{"compound": "Ag2V3S6Se", "space_group": "No. 189", "method": "PBEsol", "DOS near E_F (about ±0.4 eV) [states/eV per atom]": 0.454}
{"compound": "CaIrInGa2Al", "space_group": "No. 51", "method": "SOGGA", "DOS near E_F (about ±0.4 eV) [states/eV per atom]": 0.270}
{"compound": "NdFe4Al8", "space_group": "No. 139", "method": "rMS-RPBEl", "DOS near E_F (about ±0.4 eV) [states/eV per atom]": 0.573, "spin polarization near the Fermi level [%]": -21.77, "maximum local spin moment [μB]": 2.696}
{"compound": "SnGe9", "space_group": "Cm", "system": "P substituting for Ge (site 4 of 5), 1 in 27", "method": "r2SCAN", "DOS near E_F (about ±0.4 eV) [states/eV per atom]": 0.175}
{"compound": "Y4Ag", "space_group": "No. 87", "system": "lead-for-silver substitution, substitution level 1/5", "method": "HSE06", "DOS near E_F (about ±0.4 eV) [states/eV per atom]": 1.044}
{"compound": "Ba2GeBi5", "space_group": "I4mm", "system": "neutral Ge vacancy, 32-atom cell", "method": "HSE12s", "remark": "doubtful: the cells may differ in a second way, such as a distortion that only some of them made, so their differences needn't come from the stated change", "DOS near E_F (about ±0.4 eV) [states/eV per atom]": 0.433}
{"compound": "CoTe", "space_group": "No. 129", "system": "chlorine-for-tellurium substitution, substitution level 1/16", "method": "HSE06", "DOS near E_F (about ±0.4 eV) [states/eV per atom]": 0.544}
{"compound": "Sn3Si4C3", "space_group": "No. 1", "system": "boron-for-carbon substitution (site 3 of 3), substitution level 1/9", "method": "r2SCAN", "DOS near E_F (about ±0.4 eV) [states/eV per atom]": 0.115}